First-principles data

fluorinated α-Al2O3(0001), with 15.3 F per nm², ligand transfer F* + AlCl(CH3)2 → CH3* + AlFCl(CH3), which hands CH3 to a top Al atom (originally bonded to 3 O and 3 F; already with 1 CH3 in place of as many F), 1.37 nm² cell by RPBE//r2SCAN+rVV10 (remark: not checked against measurements; a surface atom is also pulled from its site; other bonds change too; the product has a lower form) → reaction energy (from the separated reactants to the separated products) 0.82 eV, desorption energy of the gaseous product 0.41 eV
amorphous Ga-Zn oxide (Ga:Zn = 2:1), O atom (bonded to 2 Ga and 1 Zn at 1.83 to 1.92 Å), defect-free, quenched sample 4 by r2SCAN with semicore states (remark: such values missed their lab check; a learned potential made the glass) → quadrupole coupling C_Q of ¹⁷O 3.08 MHz
monoclinic HfO2 (space group P21/c), Mg on Hf's site next to Ti on Hf's site, charge -1, spin 1/2, about C1 symmetry, nucleus: O with 1 Mg at 2.16 Å and 2 Hf at 2.17 to 2.23 Å, with the most spin by HSE06 (remark: this charge is never the stable one) → isotropic ¹⁷O hyperfine coupling a -44.6 MHz, axial ¹⁷O hyperfine coupling b (A∥ = a + 2b) -126 MHz, quadrupole coupling eQVzz/h of ¹⁷O -14.7 MHz, field-gradient asymmetry η 0.08, net spin on the atom (in its Voronoi cell) 0.852 electrons, net s spin on the atom (in its PAW sphere) 0.012 electrons
TiN(001)/a-Ta$_{2}$O$_{5}$/TiN(001) (+5.2 O/nm²), Ti atom (bonded to 1 O at 1.81 Å and 5 N at 2.04 to 2.23 Å; bonded to the added O; in the electrode's outer plane) at interstitial O (1.8 Å into the amorphous Ta2O5 from the electrode's outer plane) in a stack by r2SCAN ΔSCF (remark: atoms' shifts narrowly missed their lab check; one small model of the interface; includes a wider rearrangement of the stack; atoms move off their sites) → core-level Ti 2p3/2 binding energy (from the Fermi level, calibrated to one measured line) 455.95 eV, core-level Ti 2p binding-energy shift (relative to the mean line inside the electrode without the defect) 0.89 eV
In vacancy near the interface of pseudomorphic In$_{0.5}$Ga$_{0.5}$As on InP(001), 6.7 Å into the InP from interface 1, site bonded to 4 P by r²SCAN (remark: one site in one model; one charge is only metastable; the same calculation in HSE06 missed its lab check) → transition level above valence band of In0.5Ga0.5As (-2/-3) 0.28 eV
non-crystalline InGaZnO$_{4}$, O atom (bonded to 2 In, 1 Ga and 1 Zn; to 3 In and 1 Zn without the defect; 3.80 Å from the defect) at an O vacancy with one H 3.5 Å away (charge -1; as H on metal; the missing O was bonded to 3 In and 1 Zn; the metals nearest to the vacant site are Zn at 1.5 Å, Zn at 1.7 Å, Zn at 1.8 Å, Zn at 2.4 Å and Zn at 3.2 Å) by LAK on r2SCAN geometries (remark: such values missed their lab check; a learned potential made the glass; metals trap two of the electrons, and in HSE06 such forms are almost never as stable as charge +1; includes a lasting rearrangement of the glass) → quadrupole coupling C_Q of ¹⁷O 2.23 MHz
gas-phase abstraction from MoI$_{4}$ by SiCl$_{3}$ to form MoI$_{3}$ and SiCl$_{3}$I by CCSD(T)//ωB97X-D3(BJ) (remark: the same calculation in ωB97M-V missed its lab check on transition metals' reaction enthalpies) → reaction enthalpy at 298 K -83.1 kJ/mol
reaction TiI4(g) + 3/2 Si2H6(g) → TiSi2(s) + SiI4(g) + 9/2 H2(g) by RPBE//rev-vdW-DF2 (remark: this method missed its lab check, putting depositions too far uphill) → electronic reaction energy 0.30 eV, reaction free energy with each gas at 1 bar (200 °C) -1.12 eV, reaction free energy with each gas at 1 bar (300 °C) -1.38 eV, reaction free energy with each gas at 1 bar (400 °C) -1.65 eV
HfZrO$_{4}$ (HZO) (space group Pc, no. 7), nitrogen interstitial, total spin moment of 1 μB in the +2 charge state and 0 μB in the +1 charge state, with a metastable structure in the +1 charge state by r2SCAN + one-dimensional multiphonon theory with HSE06 coupling (remark: other routes probably dominate; such values missed their lab check badly, and real capture can be far faster) → direct multiphonon capture cross-section at 300 K (electron capture at charge +2) 1.4e-20 cm²
an N dangling bond (backed by two Si) with added H near the interface of Si3N4 on the polar faces of Al0.25Ga0.75N, 5.3 Å into the amorphous Si3N4 from interface 1, the metal face, (0001), of Al0.25Ga0.75N against Si3N4 by HSE06 (remark: one site in one model; a lower structure may be missing; a form with H as a separate proton is probably lower; not checked against measurements) → binding energy (positive if bound) relative to a free H atom (charge 0 before and after) 4.45 eV, binding energy (positive if bound) relative to a free H atom (Fermi level at the VBM of Al0.25Ga0.75N) 2.46 eV
near-interface Si dangling bond backed by three Si, HfO$_{2}$ on Si(001), 0.7 Å into the Si from interface 2, the lower (001) face of Si against HfO2, total charge 0, reaction: Si-H + H2O → Si-OH + H2 by HSE06 (remark: one path at one site in one model; an end point may not be fully relaxed; more than one step, with one saddle converged; not checked against measurements) → forward barrier 0.74 eV
a-In–Ga–Zn–O with cation ratio In:Ga:Zn = 2:1:3, O atom (bonded to 3 In and 1 Zn; 3.07 Å from the defect) at an O vacancy (charge +2; the missing O was bonded to 2 In and 2 Zn; nearest metals Zn at 1.8 Å, In at 2.6 Å, Zn at 2.6 Å, In at 2.7 Å and In at 3.4 Å) by LAK on r2SCAN geometries (remark: such values missed their lab check; a learned potential made the glass; includes a lasting rearrangement of the glass) → quadrupole coupling C_Q of ¹⁷O -2.39 MHz
single Si vacancy in the near-interface region of Si$_{2}$N$_{2}$O on (001)-oriented Si, 3.5 Å into Si from interface 1, 4-fold Si-coordinated site by HISS (remark: one site in one model; a nearby site is lower; a lower state of another sort isn't counted; a broken-symmetry spin state; the same calculation in HSE06 missed its lab check) → transition level above valence band of Si (0/-1) 1.07 eV
amorphous In-Zn mixed oxide with a molar In-to-Zn ratio of 1:5, O atom (neighbours Zn at 1.91 Å (which has 3 O), Zn at 1.93 Å (4 O), Zn at 2.02 Å (4 O), Zn at 2.03 Å (4 O)), defect-free quenched configuration #4 by r2SCAN ΔSCF (remark: not checked against measurements; a learned potential made the glass) → core-level O 1s binding-energy shift (relative to its element's mean in the defect-free film) 0.21 eV
α-quartz SiO2 (space group P3221), S on O's site next to interstitial Na, charge 0, spin 1/2, about C1 symmetry, nucleus: O with 2 Si at 1.59 to 1.73 Å and 1 Na at 2.48 Å, 1.73 Å from the atom with the most spin by HSE06 → principal ¹⁷O hyperfine value (smallest in size) -95.3 MHz, principal ¹⁷O hyperfine value (middle in size) -97.1 MHz, principal ¹⁷O hyperfine value (largest in size) -150 MHz, core-polarization part of the isotropic ¹⁷O hyperfine coupling 12.6 MHz
TiBr$_{4}$ adsorbed on aluminum-terminated Al$_{3}$Ti(110) after deposition of 17.1 at./nm² of aluminum, 1.4 nm² surface supercell by rev-vdW-DF2 (remark: this method missed its lab check on clean surfaces; the program warned about an electronic state; it binds differently on the clean surface) → change in adsorption energy from the clean surface (positive if weaker) 1.62 eV
tetragonal N5 Ta4 (space group I4/m, no. 87), substitutional iron on the tantalum site, chemical potentials bounded by the elemental phases or spontaneous vacancy formation, competing compounds not considered by r²SCAN (remark: not checked against measurements) → solution energy (Ta-rich, Fe from bulk Fe) 2.30 eV, solution energy (N-rich, Fe from bulk Fe) 0.34 eV
diamond(100)-(2×1) surface whose dimer atoms each carry one H, etch step Cl2(g) → 2 Cl (near the surface, with no covalent bond to it), with none of the surface's bonds parted (the first reaction of Cl2 near the C-C dimer bond of (*C)2(*CH)CH), surface unit cell of 1.01 nm² by HSE06-D3(BJ)//r2SCAN+rVV10 (remark: not checked against measurements; its electronic state is in doubt) → reaction energy (from the separated reactants to the product) 1.42 eV
aqueous cleavage of the Ga-O bond of Ga(OH)2(H2O)-OIn(OH)2(H2O) (a cluster model of an oxide of In, Ga, Zn or Sn, such as IGZO or ITO) by oxalic acid, 3 additional explicit H₂O, etchant at 1 mol L⁻¹, path starting with binding of the new group at the metal center by LC-ωPBE-D3(BJ)/SMD//B3LYP-D4 (remark: this method missed its lab check; the change with temperature is unreliable; the metal has fewer neighbors than in many solids, so may react far more easily than its film; the metal may hold too few waters; ωB97M-V's barriers on metals are below measured ones; forms with a further bridge, which can be much lower, were left out) → log10 of the Eyring rate per bond in s⁻¹ (80 °C, 1 mol/L of etchant) 5.4
layered hexagonal AlN co-doped with 4.17 cat% Mg and 4.17 cat% Ge, held flat, zero external stress, random alloy modelled by one Al$_{44}$Mg$_{2}$Ge$_{2}$N$_{48}$ SQS by r2SCAN+rVV10 → volume per cation site 19.59 Å³, c/a ratio 1.260
gas-phase proton-transfer reaction Ga(CH$_{3}$)$_{2}$Cl + HCl → Ga(CH$_{3}$)Cl$_{2}$ + CH$_{4}$ by ωB97X-D3(BJ) → activation entropy at 298 K and 1 bar (from separated reactants, singlet path) -139.7 J/(mol K), zero-point contribution to the activation enthalpy (from separated reactants, singlet path) 0.5 kJ/mol
reaction between surface-bound RuCl4 and Al that leaves RuCl3 and AlCl adsorbed on a RuAl(110) surface terminated by both aluminum and ruthenium by optB88-vdW//rev-vdW-DF2 (remark: the same calculation in rev-vdW-DF2 missed its lab check) → activation barrier from the separately adsorbed reactants 0.68 eV
intermediate species in the vapor-phase oxidative addition RhCl(CO) + SiHCl$_{3}$ → RhH(SiCl$_{3}$)Cl(CO), total spin 1, having the pre-existing bonds as well as the new ones by PBE0-D3(BJ)//ωB97X-D3(BJ) (remark: not checked against measurements) → enthalpy at 298 K relative to the separated reactants -40.7 kJ/mol
dissociation of adsorbed SiH$_{3}$N(CH$_{3}$)$_{2}$ into adsorbed N(CH$_{3}$)$_{2}$ and SiH$_{3}$ on Si-terminated Mo$_{3}$Si(110) with 17.7 preadsorbed Mo atoms per nm², 1.35 nm² surface supercell by harmonic transition-state theory on optB88-vdW//rev-vdW-DF2 (remark: the same calculation in rev-vdW-DF2 missed its lab check on clean surfaces' barriers; may be too fast, as any rise to the separated fragments isn't counted; further bonds break past the saddle) → log10 of the reaction probability per collision from the gas (300 °C) 0.0